Computed values

BiB₃O₆ (P3̄) (nonmagnetic calculation) was studied in r²SCAN, where its ΔHf equals -2.25 eV/atom.